Computed values

O–H bond scission in adsorbed OH on Rh(111) with an O precoverage of 9.9 × 10^14 cm⁻², surface cell area 1.01 nm² by r²SCAN+rVV10//rev-vdW-DF2 (remark: not checked against measurements; the layer rearranges into a higher form than its reference, and a lower one may exist; the search may have missed a lower arrangement of the layer; the slab's lower magnetic state isn't used) -> reaction energy with each species adsorbed separately 0.48 eV
dissociation step *Hf(NH)Br → *HfBr + *NH on the (100) facet of HfN terminated by both Hf and N by rev-vdW-DF2 (remark: this method puts whole depositions too far uphill) -> reaction energy with each species adsorbed separately 2.42 eV
SiHBr2* → SiHBr* + Br* on the Si-terminated (10-11) surface of hexagonal MoSi2 by RPBE//rev-vdW-DF2 (remark: not checked against measurements; the surface itself rearranges; a bond is so stretched that an adsorbate may be little more than its pieces) -> reaction energy with each species adsorbed separately -0.60 eV
the reaction H2O* → OH* + H* on Ir(211) precovered with 1.6 (EtCp) per nm², 1.82 nm² cell by RPBE//rev-vdW-DF2 (remark: not checked against measurements) -> reaction energy with each species adsorbed separately -0.68 eV